Simulation summary

According to SevenNet-l3i5 (machine-learned potential), PtCo6CuAl8 (Pmmm) has a lowest optical phonon at the zone centre (negative if imaginary) of 59.17 cm⁻¹.